Simulation summary

| Formula | System | Method | Remark | Result |
|---|---|---|---|---|
| splitting of adsorbed Ta(NH)Cl₅ into adsorbed Ta(NH)Cl₄ and one chlorine adatom on the nitrogen-terminated (101̄1) plane of epsilon-phase TaN | - | harmonic transition-state theory on rev-vdW-DF2 | this method missed its lab check on barriers | log10 of the rate constant of the forward reaction in s⁻¹ at 200 °C 12.0; log10 of the rate constant of the forward reaction in s⁻¹ at 300 °C 12.1; log10 of the rate constant of the forward reaction in s⁻¹ at 400 °C 12.2 |
| 4H-silicon carbide | substitutional Y on the Si site, 4H polytype, charge 0, spin 1/2, on the quasi-cubic site of Si, about Cs symmetry, nucleus: C with 4 Si at 1.86 to 1.90 Å, 2.72 Å from the atom with the most spin, mean of 2 alike | PBEsol on HSE06 geometries | - | ¹³C Fermi contact term a 7.79 MHz; dipolar part of the ¹³C hyperfine interaction, (A∥ − A_iso)/2 6.45 MHz; Voronoi spin population of the atom 0.058 electrons |
| gas-phase dissociation LuMe3⁺ → LuMe2 + CH3⁺ | - | ωB97M-V//ωB97X-D3(BJ) | not checked against measurements | energy change on dissociation at 0 K 4.60 eV |
| gaseous RuO2 | name: ruthenium dioxide | ωB97M-V//ωB97X-D3(BJ) | - | ground-state spin multiplicity (2S + 1) 1 |
| Ir(111), with a quarter layer of O in fcc hollows (2×2) | C atom (bonded to 3 H and O) of intact adsorbed SiMe3(OMe), coverage 0.98 per nm² | PBEsol ΔSCF on r2SCAN+rVV10 geometries | its lab check passed, but had no case like this; a bond of the surface opens | C 1s binding energy (referenced to the Fermi level, calibrated to one measured line) 285.47 eV |
| scission of the Si-N bond of Si(OH)₃-NHSiH₃ (a Si3N4 model cluster) by OH⁻ in aqueous solution | 3 further explicit waters, etchant at 1 mol/L, associative path | LC-ωPBE-D3(BJ)/SMD//B3LYP-D4 | this method missed its lab check | ΔG of the reactant complex vs. separated reactants (25 °C) -6.1 kJ mol⁻¹; ΔG_TS1 relative to the sum of the isolated reactants (Si–O bond making, T = 25 °C) 43.1 kJ mol⁻¹; ΔG of the first intermediate (adduct) vs. separated reactants at 25 °C 17.1 kJ mol⁻¹; Gibbs free energy of the second transition state (H transfer) relative to the separated reactants at 25 °C 49.3 kJ mol⁻¹; Gibbs free energy of the second intermediate (adduct) relative to the separated reactants at 25 °C 36.0 kJ mol⁻¹; ΔG‡ for Si-N bond cleavage via TS3 measured from the separated reactants at 25 °C 40.3 kJ mol⁻¹ |
| the gas-phase abstraction SiH(CH3)3 + H → Si(CH3)3 + H2 | - | ωB97X-D3(BJ) | - | length of the reacting Si–H bond in the first reactant 1.49 Å; first-reactant Mayer bond order for the Si–H bond that undergoes reaction 0.94; atomic charge of Si in the first reactant from Hirshfeld population analysis 0.36 e |
| In₂O₃ (amorphous) | O atom (neighbours In at 2.04 Å (which has 4 O), In at 2.08 Å (6 O), In at 2.15 Å (5 O); 2.31 Å from the defect) at an O vacancy (charge 0; the missing O was bonded to 4 In; nearest metals In at 1.8 Å, In at 2.0 Å, In at 2.6 Å, In at 3.0 Å and In at 3.7 Å) | HSE06 ΔSCF on r2SCAN geometries | not checked against measurements; a learned potential made the glass; it may ionize in a larger cell | O 1s chemical shift in binding energy, referenced to the average of all O sites in the defect-free film 0.32 eV |